First-principles data

rev-vdW-DF2 gives H abstraction from the dmbd ligand, Ru(dmbd)(CO)3* → Ru(CH3C(CH2)C(CH2)CH2)(CO)3* + H*, on CO-covered Ru(10-15) (5.9 nm⁻²) (1.69 nm² cell, dmbd: 2,3-dimethylbutadiene) (remark: this method missed its lab check on clean surfaces' barriers) an E_TS − E_IS, with the adsorbed reactant as initial state of 0.33 eV.
HSE06 ΔSCF on r2SCAN geometries gives a Ga atom (with a share of the trapped electrons; neighbours O at 1.85, 1.90 and 1.91 Å; nearest metal Ga at 2.38 Å; 1.56 Å from the defect) at an O vacancy holding one H (charge -1; as H on metal; the missing O was bonded to 2 In and 2 Ga; nearest metals Ga at 1.6 Å, Ga at 1.7 Å, In at 2.5 Å, In at 2.9 Å and In at 3.5 Å) in amorphous In-Ga-Zn oxide (In:Ga:Zn = 3:2:1) (remark: not checked against measurements; a learned potential made the glass; metals trap two of the electrons, and in HSE06 such forms are almost never as stable as charge +1; includes a lasting rearrangement of the glass; without the cell's charged background, about 0.2 eV higher per unit of positive charge) a gallium 2p core-level binding energy minus its mean value in the film without defects of -0.65 eV.
B3LYP-D4/C-PCM gives the aqueous Si-Si bond oxidation reaction SiH2(SiH3)-SiH3 + H2O2 (cluster model of silicon) (extra explicit H2O: 6, etchant: 1 mol/L, reaction type: multistep oxidation) (remark: this method missed its lab check) a free-energy increase ΔG at 25 °C between the two states identified by ωB97M-V as setting the barrier of 117.4 kJ mol⁻¹.
rev-vdW-DF2 gives SiBrI2 on ZrSi2(021) (axes c < a < b), Si termination (remark: some starts fell apart, so it may be short-lived) a net charge of the adsorbed species by Bader analysis of -0.43 e, a ΔΦ upon adsorption (1 adsorbate per 0.92 nm²) of -0.44 eV and a highest unscaled harmonic adsorbate frequency ω_max of 431 cm^-1.